First-principles data

## As2CaCr2 (I4/mmm)
r2SCAN results
density of states at the Fermi level: 0.48 per eV per atom